Task: estimate the r2SCAN result for UNi$_2$As$_2$ in P4/nmm.
Answer: volume per atom 16.2 Å³ per atom

Task: estimate the PySCF (B3LYP, small basis) result for HF with acetic acid, 200 °C, 15000 Pa (remark: the pressure is the additive's, beside 1,000 Pa of HF).
Answer: transition state energy E$_{TS}$ with the helper molecule on nitride -0.25 eV, additive-assisted fraction of the nitride etch rate 0.82, additive-assisted transition-state energy on oxide 0.00 eV, decimal logarithm of the rate of nitride etching in nm per minute -1.92 and decimal logarithm of the selectivity in favour of nitride 2.11

Q: What does PBE give for fcc aluminum?
A: The heat of formation is 0.00 eV/atom.

Task: estimate the r2SCAN result for YRhO$_3$ in R$\bar{3}$c.
Answer: crystallographic density D$_x$ 6.98 g/cm3, decomposition energy (negative if stable) 96 meV per atom and cohesive energy 5.96 eV/atom

Q: What does r²SCAN+rVV10 give for the (001) surface of CeB2C2 in P4/mbm?
A: The E$_{surf}$ is 1.99 J m⁻².

Task: estimate the PBE result for the (110) surface of LaY in P4/nmm.
Answer: E$_{surf}$ 0.81 J m⁻²

Task: estimate the r2SCAN result for an AcRh$_3$B$_2$(20$\bar{2}$1) slab in P6/mmm.
Answer: E$_{surf}$ 1.36 J m⁻²

Q: What does VASP (PBEsol) give for BP, doped with 10^20.37 cm⁻³ Be, grown at 1100 °C with anion share 1 (remark: in holes, at the solubility limit)?
A: The log10 of the doping limit in cm⁻³ is 18.55.

Q: What does RPBE give for a Rh$_4$Ir$_2$P(001) slab in P4/mmm?
A: The N adsorption energy (RPBE) is 0.70 eV.

Q: What does r²SCAN with independent particles and HSE06's gap give for LiCd7PdRh15O32 in Cm (gap: HSE06, wavelength: 589, thickness: 500)?
A: The spread in the absorption edge across light polarizations is 0.04 eV, the absorption coefficient at 589 nm is 11.95 per μm, the photovoltaic efficiency limit for an absorber thickness of 500 nm is 25.1 % and the electronic contribution to the relative permittivity at the independent-particle level is 6.87.

Task: estimate the r²SCAN+rVV10 result for Re$_2$PI$_3$ in P2$_1$.
Answer: crystallographic density D$_x$ 6.63 g/cm3, decomposition energy (negative if stable) 203 meV per atom and cohesive energy 3.96 eV/atom

Task: estimate the PBEsol result for LaSnTe$_3$ in P2$_1$/c.
Answer: total magnetic moment per atom 0.00 μB/atom

Task: estimate the r2SCAN result for ZrCuGa in P63/mmc.
Answer: crystallographic density D$_x$ 7.54 g/cm3, decomposition energy (negative if stable) 25 meV per atom, cohesive energy 4.63 eV/atom and density of states at the Fermi level 0.74 per eV per atom

Q: What does r²SCAN+rVV10 give for the (10-10) surface of 2H-AgCoO2 in P63/mmc?
A: The semilocal electron affinity χ = E$_{vac}$ − E$_C$ is 4.33 eV and the semilocal ionisation potential IP = E$_{vac}$ − E$_V$ is 5.42 eV.

Task: estimate the r2SCAN result for U$_2$ScTiSi$_2$ in P4/nmm.
Answer: crystallographic density D$_x$ 9.34 g/cm3, cohesive energy 5.33 eV/atom and density of states at the Fermi level 0.62 per eV per atom

Task: estimate the r2SCAN result for GaN: the GaN(10−10) surface with 1 Ga and 4 H added, structure 07ff36.
Answer: E − E$_{start}$ -0.89 eV

Task: estimate the r²SCAN+rVV10 result for ThPt3B2 in P6/mmm.
Answer: volume per atom 14.6 Å³ per atom

Q: What does r2SCAN give for Th$_2$Ge in I4/mcm?
A: The heat of formation is -0.64 eV/atom.

Task: estimate the HSE06 result for La$_2$HfSe$_5$ in Pbam.
Answer: calculated energy band gap 0.53 eV

Task: estimate the VASP (PBE+U) result for the Ca–O complex in Al$_6$Ga$_{30}$N$_{36}$.
Answer: energy level above the valence-band maximum (VBM) 0.3561 eV, deep-level transient spectroscopy (DLTS) peak temperature 177 K, photoluminescence energy 2.76 eV and radiative electron capture coefficient 1.42 10⁻¹³ cm³/s

Q: What does our DFT code (PBEsol) give for Si: silicon with 1 B, 1 P and 1 H added, and 1 Si removed, in charge state +1, structure 575b39?
A: The E − E$_{start}$ is -1.13 eV.

Q: What does r²SCAN+rVV10 give for a ThPtGaGe$_2$(112) slab in I4mm?
A: The E$_{surf}$ is 1.03 J m⁻².

Q: What does r2SCAN give for the (10-10) surface of WB4 in P63/mmc?
A: The workfunction is 5.37 eV.

Task: estimate the r²SCAN+rVV10 result for Rb$_2$Zn$_5$O$_6$ in P$\bar{4}$m2.
Answer: crystallographic density D$_x$ 5.30 g/cm3 and cohesive energy 3.60 eV/atom

Q: What does r2SCAN give for Pt$_2$InSn$_2$ in P6$_3$/mmc?
A: The crystallographic density D$_x$ is 11.47 g/cm3, the cohesive energy is 4.61 eV/atom and the density of states at the Fermi level is 0.34 per eV per atom.

Q: What does effective-mass theory with HSE06 parameters and dopant level give for GaAs with 2.2×10¹³ cm⁻³ Ge at +0.6% strain (remark: the next with an even envelope)?
A: The splitting ΔE to the next level is 20.1 meV.

Q: What does VASP (PBEsol with hybrid band edges) give for Si_(1−x)Ge_x (x = 5%) doped with 10^20 cm⁻³ Ga and grown at 700 °C?
A: The common logarithm of the number of holes per cubic centimeter is 20.00, the log10 of the compensating charge concentration in cm⁻³ is 17.12, the solid solubility as log10(atoms/cm³) is 19.01 and the supersaturation Δμ is 0.398 eV.

Q: What does VASP (PBE, k-mesh) give for the NV⁻ center in diamond under (0, 0, +1.5)% strain?
A: The zero-phonon line (ZPL) is 1.797 eV, the total Huang–Rhys factor S is 2.34, the radiative recombination lifetime is 32.6 ns and the z component of the Stark dipole is 2.44 D.

Q: What does r2SCAN give for BiGa$_2$Al(BO$_3$)$_4$ in C2?
A: The crystallographic density D$_x$ is 5.29 g/cm3, the decomposition energy (negative if stable) is 5 meV per atom and the cohesive energy is 5.90 eV/atom.

Q: What does r2SCAN give for ZrNbCo$_2$As$_2$ in P2$_1$/m?
A: The volume per atom is 14.5 Å³ per atom.

Task: estimate the r2SCAN result for Ba$_4$RhPt$_3$ in P$\bar{3}$m1.
Answer: heat of formation -0.71 eV/atom

Q: What does r2SCAN give for Ba$_2$YBiO$_6$ in R$\bar{3}$?
A: The heat of formation is -2.67 eV/atom.